{"formula": "orthorhombic Y₂SeS₂", "sg": "Fddd, No. 70", "xc": "diffusion Monte Carlo on cohesion (with LDA's fixed nodes)", "cohesive energy by diffusion Monte Carlo [eV per atom]": 5.74}